* monoclinic hafnium(IV) oxide (space group P21/c, No. 14), silicon–copper complex (Si_Hf–Cu_i), charge 0, spin 1/2, about C1 symmetry, nucleus: Cu with 5 O at 2.02 to 2.23 Å, 1 Si at 2.16 Å and 2 Hf at 2.71 to 2.81 Å, part of the defect and with the most spin: DD-PBE0 on HSE06 geometries (remark: transition-metal guests' couplings missed their lab check; the orbital term is left out, and may be large) axial ⁶³Cu hyperfine coupling b (A∥ = a + 2b) 169 MHz